Within HSE, ScInS$_3$ (Cmc2$_1$) is found to have a calculated band gap of 2.67 eV.